Simulation summary

| compound | symmetry | case | lab value | method | theoretical band gap [eV] |
|---|---|---|---|---|---|
| GeCO4 | No. 5 | lattice parameters set to SiCO4 values | - | LDA | 3.93 |
| T2-MgAl2C2 | P-3m1 | - | - | GGA-PBEsol | 1.65 |
| lithium bismuthide | No. 194 | - | Li3Bi (Fm-3m): band gap 0.7 eV (thermal gap) | GW (G₀W₀@PBE) | 0.84 |
| CdMgBr2I2 | No. 25 | +2.4% [010]/[001] shear strain | - | HSE06@PBE | 3.19 |